First-principles data

β-Ga₂O₃, substitutional K on the Ga site (KGa), charge -1, spin 1/2, on the Ga site with 6 O at a mean 2.00 Å, about C1 symmetry, nucleus: Ga with 6 O at 1.94 to 2.08 Å, 4.13 Å from the atom with the most spin
functional: HSE06 hybrid DFT
remark: this charge is never the stable one; the isotropic part lacks core polarization
Fermi contact term for ⁶⁹Ga: -11.4 MHz
dipolar hyperfine coupling T(⁶⁹Ga) (A∥ = A_iso + 2T): 1.06 MHz

zinc-blende GaP (No. 216), substitutional Ti on the Ga site (TiGa), charge 0, spin 1/2, about D2 symmetry, nucleus: Ga with 4 P at 2.36 to 2.37 Å, 3.88 Å from the atom with the most spin, mean of 4 alike
functional: DD-PBE0 on HSE06 geometries
remark: the isotropic part lacks core polarization
Fermi contact term for ⁶⁹Ga: 2.53 MHz
dipolar hyperfine coupling T(⁶⁹Ga) (A∥ = A_iso + 2T): -0.46 MHz

wurtzite GaN (No. 186), Mn–vacancy complex (MnGa–VN), charge -1, spin 2, about C1 symmetry, nucleus: Ga with 3 N at 1.95 to 1.98 Å, 2.83 Å from the atom with the most spin
functional: PBEsol on HSE06 geometries
remark: may be spin-contaminated; the isotropic part lacks core polarization
Fermi contact term for ⁶⁹Ga: -26.0 MHz
dipolar hyperfine coupling T(⁶⁹Ga) (A∥ = A_iso + 2T): -2.03 MHz

zinc-blende GaAs (F-43m), Be on Ga's site next to a vacancy of As, charge +1, spin 1/2, about Cs symmetry, nucleus: Ga with 4 As at 2.45 to 2.48 Å, 4.04 Å from the atom with the most spin, mean of 2 alike
functional: r2SCAN on HSE06 geometries
remark: this charge is never the stable one; the isotropic part lacks core polarization; in a test radical the isotropic part was over 25% off the all-electron value
Fermi contact term for ⁶⁹Ga: 57.9 MHz
dipolar hyperfine coupling T(⁶⁹Ga) (A∥ = A_iso + 2T): 4.67 MHz

low quartz (SiO₂), Al–Ga complex (AlSi–GaSi), charge -1, spin 1/2, about C1 symmetry, nucleus: Ga with 4 O at 1.78 to 1.90 Å, part of the defect, 1.9 Å from the atom with the most spin
functional: PBEsol on HSE06 geometries
remark: the isotropic part lacks core polarization
Fermi contact term for ⁶⁹Ga: -78.2 MHz
dipolar hyperfine coupling T(⁶⁹Ga) (A∥ = A_iso + 2T): 1.85 MHz

InGaZnO₄ (No. 10), N–N complex (NO–NO), Ga and Zn ordered in rows, charge +1, spin 1/2, on the O site with 2 Ga and 2 Zn at a mean 1.99 Å and the O site with 2 Ga and 2 Zn at a mean 1.99 Å, about C2h symmetry, nucleus: Ga with 5 O at 1.88 to 2.16 Å, 3.55 Å from the atom with the most spin, mean of 4 alike
functional: HSE06 hybrid DFT
remark: the isotropic part lacks core polarization
Fermi contact term for ⁶⁹Ga: -2.99 MHz
dipolar hyperfine coupling T(⁶⁹Ga) (A∥ = A_iso + 2T): 0.33 MHz

MgO (Fm-3m), Ga on Mg's site next to Ga on Mg's site, charge -1, spin 1/2, about C2h symmetry, nucleus: Ga with 5 O at 2.13 to 2.44 Å, part of the defect and with the most spin, mean of 2 alike
functional: DD-PBE0 on HSE06 geometries
remark: this charge is never the stable one; the isotropic part lacks core polarization
Fermi contact term for ⁶⁹Ga: 5494 MHz
dipolar hyperfine coupling T(⁶⁹Ga) (A∥ = A_iso + 2T): 13.5 MHz

α-Al2O3 (R-3c), C on O's site next to Ga on Al's site, charge 0, spin 1, about C1 symmetry, nucleus: Ga with 1 C at 1.90 Å and 5 O at 1.90 to 2.11 Å, part of the defect, 1.9 Å from the atom with the most spin
functional: r2SCAN on HSE06 geometries
remark: the isotropic part lacks core polarization; in a test radical the isotropic part was over 25% off the all-electron value
Fermi contact term for ⁶⁹Ga: -59.8 MHz
dipolar hyperfine coupling T(⁶⁹Ga) (A∥ = A_iso + 2T): 6.01 MHz

monoclinic ZrO₂ (No. 14), C–Ga complex (CO–GaZr), charge +2, spin 1/2, on the O site with 3 Zr at a mean 2.09 Å, about C1 symmetry, nucleus: Ga with 1 C at 1.90 Å and 4 O at 1.93 to 2.04 Å, part of the defect, 1.9 Å from the atom with the most spin
functional: DD-PBE0 on HSE06 geometries
remark: the isotropic part lacks core polarization
Fermi contact term for ⁶⁹Ga: 313 MHz
dipolar hyperfine coupling T(⁶⁹Ga) (A∥ = A_iso + 2T): 14.8 MHz

rutile SnO₂, Ga–In complex (GaSn–InSn), charge -1, spin 1/2, about Cs symmetry, nucleus: Ga with 6 O at 1.91 to 2.13 Å, part of the defect, 2.13 Å from the atom with the most spin
functional: DD-PBE0 on HSE06 geometries
remark: the isotropic part lacks core polarization
Fermi contact term for ⁶⁹Ga: -35.5 MHz
dipolar hyperfine coupling T(⁶⁹Ga) (A∥ = A_iso + 2T): 0.23 MHz